First-principles data

Ge4S2SeTe in Pm (-1% uniaxial strain along [100]) was studied in rev-vdW-DF2, where its cell length a equals 4.408 Å, its b-axis lattice constant equals 3.881 Å, its c equals 11.03 Å, its D_calc equals 4.941 g cm⁻³, its ⟨dNN⟩ equals 2.505 Å and its shortest Se nearest-neighbour distance equals 2.607 Å.
Within PBEsol, MgZnO2 in R3m is found to have a cell length a of 3.234 Å, a c of 15.71 Å, a D_calc of 4.260 g cm⁻³, a ⟨dNN⟩ of 1.969 Å, a shortest O nearest-neighbour distance of 1.965 Å and a maximum distance from O to its first-shell neighbors of 1.986 Å.
Within PBE, TiNbO4 in P-4m2 (at 5 GPa) is found to have a cell length a of 3.460 Å, a c of 5.117 Å, a D_calc of 5.549 g cm⁻³, a ⟨dNN⟩ of 1.964 Å, a shortest O nearest-neighbour distance of 1.962 Å and a maximum distance from O to its first-shell neighbors of 1.965 Å.
polar orthorhombic hafnium oxide in Pca21, no. 29 ((001) plane strained biaxially by -2.4%) was studied in PBE, where its cell length a equals 5.161 Å, its b-axis lattice constant equals 4.948 Å, its c equals 5.177 Å, its D_calc equals 10.58 g cm⁻³, its ⟨dNN⟩ equals 2.057 Å and its shortest Hf nearest-neighbour distance equals 2.026 Å. When unstrained HfO2 (phase not stated) is measured, the density is 10.2 g/cm³.